DFT results

Formula & System & Method & Remark & Equilibrium adsorbate coverage at 200 °C, p(N$_{2}$) = 10 Pa [per nm²] \\
\hline
nitrogen adatom layer on the CoSi$_{2}$(110) surface exposing both cobalt and silicon & slab area 1.21 × 10⁻¹⁴ cm² per cell & harmonic free energies on r2SCAN+rVV10//rev-vdW-DF2 & not checked against measurements; rough, and ignores reactions; a lower bound, as no denser layer was counted & 14.0 \\